Computed values

An O atom (bonded to 3 In and 1 Zn; 2.69 Å from the defect) at an O vacancy with one H 3.4 Å away (charge -1; as H on metal; the missing O was bonded to 3 In and 1 Zn; the metals nearest to the vacant site are In at 1.7 Å, In at 2.0 Å, In at 2.4 Å, In at 2.5 Å and Zn at 3.7 Å) in In-Zn-O in the amorphous phase (In:Zn at. ratio 5:1) was studied in r2SCAN meta-GGA (remark: not checked against measurements; a learned potential made the glass; the structure isn't a minimum in HSE06; it may ionize in a larger cell; metals trap two of the electrons, and in HSE06 such forms are almost never as stable as charge +1; without the cell's charged background, about 0.2 eV higher per unit of positive charge; with the core hole its sign may differ), where its initial-state O 1s core-level shift (CLS) from the mean O binding energy in the defect-free film equals 0.31 eV and its O 1s binding energy shift in the initial-state approximation, relative to the same atom without the defect equals 0.21 eV.